formula; space group; functional; volume [Å³/atom]
B3RbS5; P1; r2SCAN meta-GGA; 22.1
NiRuScSn; F-43m; WC; 15.5